First-principles data

Within r2SCAN, niobium on boron arsenide (110) is found to have an interface energy of 0.314 J/m2.
Within r2SCAN, orthorhombic Sc$_3$TaN$_4$ [Cmmm, No. 65] is found to have a magnetic moment per atom of 0.0 Bohr magnetons per atom.
Within r2SCAN, the (101) surface of tetragonal NaNbO3 [P4/mbm] is found to have a surface formation energy of 1.0 J/m2.
zinc silicon nitride (010)/lanthanum disilicate (011) was studied in r²SCAN+rVV10, where its ideal work of separation (W$_{sep}$) equals 1.39 J/m2, its minimum interfacial distance equals 1.76 Å and its interface dipole equals 3.20 eV.
gold(100)/Sr$_3$P$_4$(010) was studied in r²SCAN+rVV10, where its minimum interfacial distance equals 2.48 Å and its interface dipole equals 2.07 eV.
TaTl on a-HfO$_2$ was studied in r2SCAN (remark: a learned potential made the glass; this method failed a lab check: effective work function on HfO₂), where its effective work function equals 3.98 eV.
Within r²SCAN+rVV10, Ta$_2$Se$_3$(10$\bar{1}$)/calcium(111) is found to have an ideal work of separation (W$_{sep}$) of 1.42 J/m2, a minimum interfacial distance of 2.75 Å and a Φ(Ta$_2$Se$_3$) − Φ(Ca) of 1.48 eV.
Within r²SCAN+rVV10, Pm-3m CsPbF3(110) on P3221 SiO2(10-11), fit 2 is found to have a minimum interfacial distance of 1.60 Å.
SrMg$_2$As$_2$(10$\bar{1}$1) with a boron phosphide (110) overlayer was studied in r²SCAN+rVV10 with HSE06 band edges, where its valence band offset E$_v$(BP) − E$_v$(SrMg$_2$As$_2$) equals -0.940 eV and its conduction band offset E$_c$(BP) − E$_c$(SrMg$_2$As$_2$) equals -0.848 eV.
Within r²SCAN+rVV10 with HSE06 band edges, PbTi$_3$O$_7$(100) with an aluminum antimonide (110) overlayer is found to have a valence band offset E$_v$(AlSb) − E$_v$(PbTi$_3$O$_7$) of 1.69 eV and a conduction band offset E$_c$(AlSb) − E$_c$(PbTi$_3$O$_7$) of -0.0430 eV.
P-1 Ca2V2O7(100) on R-3c AlF3(01-12) was studied in r²SCAN+rVV10, where its ideal work of separation (W$_{sep}$) equals 1.14 J/m2, its minimum interfacial distance equals 1.89 Å and its interface dipole equals -2.50 eV.
Ba$_4$As$_2$O(001) with a strontium manganite (100) overlayer was studied in r²SCAN+rVV10 with HSE06 band edges, where its valence band offset E$_v$(SrMnO$_3$) − E$_v$(Ba$_4$As$_2$O) equals -1.99 eV and its conduction band offset E$_c$(SrMnO$_3$) − E$_c$(Ba$_4$As$_2$O) equals -1.17 eV.
aluminum antimonide (110)/magnesium sulfide (100) was studied in r²SCAN+rVV10, where its ideal work of separation (W$_{sep}$) equals 0.272 J/m2, its minimum interfacial distance equals 2.44 Å and its interface dipole equals 0.587 eV.
Within r²SCAN+rVV10, monoclinic molybdenum dioxide (010)/Zr$_3$Al$_3$C$_5$(0001) is found to have an ideal work of separation (W$_{sep}$) of 2.90 J/m2, a minimum interfacial distance of 1.74 Å and a Φ(MoO$_2$) − Φ(Zr$_3$Al$_3$C$_5$) of 1.93 eV.
tetragonal CrGe$_2$ [I4/mmm, No. 139] was studied in r2SCAN, where its largest atomic magnetic moment equals 2.93 μB, its saturation magnetic polarisation J$_s$ equals 0.00 T, its magnitude of the spin polarization at the Fermi level equals 0.00 % and its magnetic energy difference ΔE = E$_{other}$ − E$_{FM}$ (lowest-energy other order) equals -16 meV per magnetic atom.
strontium metaantimonate (11$\bar{2}$0)/titanium dioxide (101) (P4$_2$/mnm) was studied in r²SCAN+rVV10, where its ideal work of separation (W$_{sep}$) equals 1.42 J/m2, its minimum interfacial distance equals 1.94 Å and its interface dipole equals -0.306 eV.
HfSr on a-HfO$_2$ was studied in r²SCAN with HSE06 band edges (remark: a learned potential made the glass; doubtful), where its p-type barrier height equals 4.55 eV.
Within r2SCAN, ZnBe2S3 [Fdd2] is found to have a calculated band-gap energy of 3.5 eV.
germanium(111) with a lithium selenide (111) overlayer was studied in r²SCAN+rVV10 with HSE06 band edges, where its valence band offset E$_v$(Li$_2$Se) − E$_v$(Ge) equals -0.702 eV and its conduction band offset E$_c$(Li$_2$Se) − E$_c$(Ge) equals 2.30 eV.
Within r²SCAN+rVV10 with HSE06 band edges, rhombohedral alumina(11$\bar{2}$3) with a calcium carbonate (10$\bar{1}$4) overlayer is found to have a valence band offset E$_v$(CaCO$_3$) − E$_v$(Al$_2$O$_3$) of 1.10 eV and a conduction band offset E$_c$(CaCO$_3$) − E$_c$(Al$_2$O$_3$) of 0.0407 eV.
trigonal SrAs$_2$O$_6$ [P$\bar{3}$1m, No. 162] was studied in r²SCAN+rVV10, where its G equals 67 GPa and its E equals 172 GPa.
Within r2SCAN, CaHfSi2O7 [C2] is found to have a calculated band-gap energy of 5.8 eV.
Within r2SCAN, tetragonal Mn$_5$B$_3$ [I4/mcm, No. 140] is found to have an atomic volume of 9 Å3/atom.
tetragonal yttrium disilicide (001)/antimony selenide (100) was studied in r²SCAN+rVV10, where its minimum interfacial distance equals 2.32 Å and its interface dipole equals -0.335 eV.
MoTeS/molybdenum diselenide bilayer was studied in r²SCAN+rVV10, where its E$_b$ equals 17.6 meV Å⁻², its van der Waals gap equals 3.42 Å and its interface dipole equals 0.0907 eV.
Within r²SCAN+rVV10, platinum(110)/lanthanum zirconate (110) (remark: this method failed a lab check: work of separation) is found to have an ideal work of separation (W$_{sep}$) of 1.29 J/m2.
holmium on cadmium selenide (0001) was studied in r2SCAN, where its interface energy equals -2.50 J/m2.
titanium dioxide (101) (P4$_2$/mnm) with a CaMg$_2$Sb$_2$(10$\bar{1}$1) overlayer, coincidence cell 4 was studied in r²SCAN+rVV10 with HSE06 band edges, where its valence band offset E$_v$(CaMg$_2$Sb$_2$) − E$_v$(TiO$_2$) equals 3.05 eV and its conduction band offset E$_c$(CaMg$_2$Sb$_2$) − E$_c$(TiO$_2$) equals 0.848 eV.
Within r²SCAN+rVV10 with HSE06 band edges, C2/c GdNbO4(110) on I-42d CuGaS2(101) (remark: 4f levels left out) is found to have a valence band offset E$_v$(GdNbO$_4$) − E$_v$(CuGaS$_2$) of -2.46 eV and a conduction band offset E$_c$(GdNbO$_4$) − E$_c$(CuGaS$_2$) of 0.546 eV.
Within r2SCAN, tetragonal AgCuAl$_2$Te$_4$ [I$\bar{4}$, No. 82] is found to have an E$_f$ of -0.4 eV/atom.
platinum tetrafluoride (100)/magnesium niobate (100) was studied in r²SCAN+rVV10, where its ideal work of separation (W$_{sep}$) equals 0.984 J/m2, its minimum interfacial distance equals 2.00 Å and its interface dipole equals 3.62 eV.
Within r²SCAN+rVV10 with HSE06 band edges, SnSb$_2$Te$_4$(0001) with an aluminum antimonide (111)A overlayer, coincidence cell 2 is found to have a valence band offset E$_v$(AlSb) − E$_v$(SnSb$_2$Te$_4$) of 0.399 eV and a conduction band offset E$_c$(AlSb) − E$_c$(SnSb$_2$Te$_4$) of 1.73 eV.